r2SCAN+rVV10 run on CuAlTe2(110) with an Au(110) overlayer (remark: this method failed a lab check: work of separation) finished: work of separation = 1.24 J/m²
r2SCAN+rVV10 run on Er2O2Se(0001) with a FeF2(001) overlayer finished: work of separation = 1.51 J/m², shortest distance across = 1.93 Å, interface dipole = 0.0318 eV
r2SCAN+rVV10 run on monolayer GaS stacked on monolayer HfSe3 finished: binding energy = 14.5 meV/Å², spacing = 3.54 Å, interface dipole = 0.00519 eV
r2SCAN+rVV10 run on cubic HfO2(110) with a Cu6Sn5(100) overlayer finished: shortest distance across = 1.91 Å, interface dipole = 1.14 eV